First-principles data

Q: What does r2SCAN+rVV10 give for Cs₂Yb₂AsP (space group P4mm)?
A: The nearest neighbours (Yb–P) is 2.84 Å, the nearest neighbours (Yb–As) is 2.92 Å, the nearest neighbours (Cs–As) is 3.66 Å and the nearest neighbours (Cs–P) is 3.70 Å.

Task: estimate the r2SCAN meta-GGA result for MgPtSn (space group Pnma).
Answer: nearest neighbours (Pt–Sn) 2.66 Å and nearest neighbours (Mg–Pt) 2.86 Å

Q: What does r2SCAN meta-GGA give for BiMg₂O₂(AsO₄) (space group Cmcm)?
A: The nearest neighbours (As–O) is 1.66 Å, the nearest neighbours (Mg–O) is 1.95 Å and the nearest neighbours (Bi–O) is 2.22 Å.

Q: What does r2SCAN meta-GGA give for Na₂S₂O₆·2H₂O (space group Pnma)?
A: The nearest neighbours (H–O) is 0.97 Å, the nearest neighbours (S–O) is 1.46 Å and the nearest neighbours (Na–O) is 2.33 Å.

Task: estimate the r2SCAN+U result for Mn2O3 (space group Pbca).
Answer: nearest neighbours (Mn–O) 1.88 Å

Task: estimate the r2SCAN+rVV10 result for Fr₂NaAcCl₆ (space group Fm3̄m).
Answer: nearest neighbours (Na–Cl) 2.71 Å, nearest neighbours (Ac–Cl) 2.84 Å and nearest neighbours (Fr–Cl) 3.92 Å

Task: estimate the r2SCAN meta-GGA result for Y₂ScRu₂ (space group Immm).
Answer: nearest neighbours (Sc–Ru) 2.64 Å and nearest neighbours (Y–Ru) 3.01 Å

Q: What does r2SCAN+rVV10 give for Ba₃Pd₂Bi₃ (space group Cmcm)?
A: The nearest neighbours (Pd–Bi) is 2.83 Å and the nearest neighbours (Ba–Bi) is 3.43 Å.

Q: What does r2SCAN+rVV10 give for ZrTeS4 (space group Pmn21)?
A: The nearest neighbours (Zr–S) is 2.58 Å and the nearest neighbours (Te–S) is 2.62 Å.

Q: What does r2SCAN+U give for ordered CeI₀.₅Cl₂.₅ (space group Pm)?
A: The nearest neighbours (Ce–Cl) is 2.89 Å and the nearest neighbours (Ce–I) is 3.26 Å.

Q: What does r2SCAN meta-GGA give for Sc₂MgSnC (space group P4/mmm)?
A: The nearest neighbours (Mg–C) is 2.19 Å, the nearest neighbours (Sc–C) is 2.27 Å and the nearest neighbours (Sc–Sn) is 3.15 Å.

Task: estimate the r2SCAN+rVV10 result for LiTl₂PaTe₄ (space group P2/m).
Answer: nearest neighbours (Pa–Te) 2.92 Å, nearest neighbours (Li–Te) 2.99 Å and nearest neighbours (Tl–Te) 3.38 Å

Task: estimate the r2SCAN+rVV10 result for RbAgPb2Br6 (space group R3).
Answer: nearest neighbours (Ag–Br) 2.86 Å, nearest neighbours (Pb–Br) 2.96 Å and nearest neighbours (Rb–Br) 3.28 Å

Q: What does r2SCAN meta-GGA give for NbNi₆Zn (space group P4/mmm)?
A: The nearest neighbours (Ni–Ni) is 2.50 Å, the nearest neighbours (Ni–Zn) is 2.50 Å and the nearest neighbours (Nb–Ni) is 2.55 Å.

Task: estimate the r2SCAN meta-GGA result for SrCaAl₂Si₂ (space group P3̄m1).
Answer: nearest neighbours (Al–Si) 2.43 Å, nearest neighbours (Ca–Si) 3.27 Å and nearest neighbours (Sr–Al) 3.41 Å

Q: What does r2SCAN meta-GGA give for Rb2LaMg3F12 (space group R-3m)?
A: The nearest neighbours (Mg–F) is 1.97 Å, the nearest neighbours (La–F) is 2.44 Å and the nearest neighbours (Rb–F) is 2.70 Å.

Q: What does r2SCAN meta-GGA give for TlAgSnF6 (space group P312)?
A: The nearest neighbours (Sn–F) is 1.98 Å, the nearest neighbours (Ag–F) is 2.46 Å and the nearest neighbours (Tl–F) is 2.78 Å.

Q: What does r2SCAN meta-GGA give for Ru₂InSn (space group P4/mmm)?
A: The nearest neighbours (Ru–Sn) is 2.74 Å and the nearest neighbours (Ru–In) is 2.80 Å.

Q: What does r2SCAN meta-GGA give for Y₈P₄Se₃ (space group C2/m)?
A: The nearest neighbours (Y–P) is 2.76 Å and the nearest neighbours (Y–Se) is 2.84 Å.

Q: What does r2SCAN+rVV10 give for TbSeI (space group Pmmn)?
A: The nearest neighbours (Tb–Se) is 2.84 Å and the nearest neighbours (Tb–I) is 3.04 Å.

Q: What does r2SCAN+rVV10 give for C8H8CoN4O2S2 (space group P21/c)?
A: The nearest neighbours (C–H) is 1.08 Å, the nearest neighbours (C–N) is 1.17 Å, the nearest neighbours (O–N) is 1.30 Å, the nearest neighbours (C–S) is 1.63 Å and the nearest neighbours (Co–N) is 1.99 Å.

Task: estimate the r2SCAN meta-GGA result for Y4ScSe5 (space group I4/mmm).
Answer: nearest neighbours (Sc–Se) 2.74 Å and nearest neighbours (Y–Se) 2.86 Å

Task: estimate the r2SCAN meta-GGA result for ZrAu₅Zn₄ (space group P4/mmm).
Answer: nearest neighbours (Au–Zn) 2.73 Å and nearest neighbours (Zr–Au) 2.96 Å

Task: estimate the r2SCAN meta-GGA result for CsPdPb₂ (space group Cmcm).
Answer: nearest neighbours (Pd–Pb) 2.84 Å and nearest neighbours (Cs–Pd) 3.81 Å

Task: estimate the r2SCAN meta-GGA result for NbPt₅Al (space group P4/mmm).
Answer: nearest neighbours (Pt–Al) 2.52 Å, nearest neighbours (Nb–Pt) 2.78 Å and nearest neighbours (Pt–Pt) 2.78 Å

Task: estimate the r2SCAN meta-GGA result for melilite-type Eu₂Be₂SiO₇.
Answer: nearest neighbours (Be–O) 1.56 Å, nearest neighbours (Si–O) 1.63 Å and nearest neighbours (Eu–O) 2.32 Å

Q: What does r2SCAN meta-GGA give for FePd₅Zn₄ (space group P4/mmm)?
A: The nearest neighbours (Fe–Pd) is 2.64 Å and the nearest neighbours (Pd–Zn) is 2.64 Å.

Q: What does r2SCAN+U+rVV10 give for CuCdCl4·4H2O (space group P-1)?
A: The nearest neighbours (O–H) is 0.97 Å, the nearest neighbours (Cu–O) is 1.93 Å, the nearest neighbours (H–Cl) is 2.25 Å, the nearest neighbours (Cu–Cl) is 2.34 Å and the nearest neighbours (Cd–Cl) is 2.60 Å.

Q: What does r2SCAN meta-GGA give for barium titanate (space group P6₃/mmc)?
A: The nearest neighbours (Ti–O) is 1.97 Å and the nearest neighbours (Ba–O) is 2.88 Å.

Q: What does r2SCAN meta-GGA give for USc₂NbC₄ (space group P2/m)?
A: The nearest neighbours (Nb–C) is 2.25 Å, the nearest neighbours (U–C) is 2.30 Å and the nearest neighbours (Sc–C) is 2.38 Å.

Task: estimate the r2SCAN meta-GGA result for YAgP₂ (space group P4/nmm).
Answer: nearest neighbours (Ag–P) 2.69 Å, nearest neighbours (P–P) 2.70 Å and nearest neighbours (Y–P) 2.88 Å

Task: estimate the r2SCAN+rVV10 result for RbLiPb₂I₆ (space group R3).
Answer: nearest neighbours (Li–I) 3.00 Å, nearest neighbours (Pb–I) 3.15 Å and nearest neighbours (Rb–I) 3.49 Å